Computed values

Ga₃Al₄Sb₇ in #160
functional: PBEsol
mean electron effective mass: 0.04 m_e

Cd2SeTe in P-4m2, -1.5% uniaxial strain along [001]
functional: PBEsol
volume: 31 Å³/atom

PbCdBr₂I₂ in #12
functional: rVV10
lowest optical phonon at the zone centre (negative if imaginary): 29.64 cm⁻¹

InGaSbP in P4/nmm
functional: HSE06
remark: doubtful
density of states within about 0.2 eV of the Fermi level: 0.358 states/eV per atom

PbF₃ in #225
functional: rSCAN
calculated smallest direct gap: 3.029 eV

InAl3PSb3 in R3m
functional: PET-OMat-S (machine-learned potential)
volume: 29 Å³/atom

La₂ScAg₃ in #123
functional: HSEsol
volume: 24 Å³/atom

ScTaAg₈ in #83
functional: optB88-vdW
density of states within about 0.2 eV of the Fermi level: 0.358 states/eV per atom

MgAu₂SiSe₄ in #31
functional: r2SCAN+rVV10+SOC
formation energy: -0.5 eV/atom

Sb3AlN3P in P3m1, on the lattice of In3AlN3P
functional: SevenNet-0 (machine-learned potential)
lowest optical phonon at the zone centre (negative if imaginary): -50.55 cm⁻¹

Hf₂TiMnAl₃ in #183, +1% axial strain in the [112̄0] direction
functional: PBEsol
net magnetic moment: 0.2 μB/atom

BaCuZn₃ in #107, in the BaPtZn₃ lattice
functional: PBEsol
resistivity times mean free path, ρλ (along c): 17.71 10⁻¹⁶ Ω m²

CdAs₂ in #98
functional: B1WC
calculated band gap: 1.0 eV
lab value: band gap = 1.0 eV (298 K)

Zn₂PbO₄ in #65
functional: MACE-MPA-0 (machine-learned potential)
shear modulus (Hill average): 45.70 GPa
Young's modulus (Hill average): 122.7 GPa
Poisson's ratio (Hill average): 0.342
longitudinal speed of sound in a polycrystal: 5.113 km/s
transverse speed of sound in a polycrystal: 2.506 km/s
elastic Debye temperature: 355.4 K

ZnNS₃ in #12
functional: optB86b-vdW
density of states within about 0.2 eV of the Fermi level: 0.174 states/eV per atom

TlInTi₂O₇ in #5
functional: PBEsol+DMFT
largest lasting moment of a d shell in the paramagnet: 0.026 μB
largest instantaneous moment of a d shell: 1.194 μB